Computed values

Q: What does dielectric-dependent range-separated hybrid r²SCAN give for W-site Si paired with a neighbouring S vacancy in free-standing ML 2H-WS2?
A: The stable charge state at midgap Fermi level is 0.00 e, the stable charge state, max. is 1 e and the minimum stable defect charge q_min is -1 e.

Q: What does dielectric-dependent range-separated hybrid r²SCAN give for silver on the nitrogen site in freestanding monolayer h-BN?
A: The stable charge state at midgap Fermi level is 0.00 e, the stable charge state, max. is 2 e and the minimum stable defect charge q_min is -1 e.

Task: estimate the rev-vdW-DF2 result for a single Sn atom adsorbed on suspended single-layer black phosphorus.
Answer: stable charge state at midgap Fermi level 0.00 e

Q: What does dielectric-dependent range-separated hybrid r²SCAN give for a single Ti atom adsorbed on a free-standing 2H-WSe2 monolayer at +2% biaxial strain?
A: The stable charge state at midgap Fermi level is 0.00 e, the stable charge state, max. is 2 e and the minimum stable defect charge q_min is 0.00 e.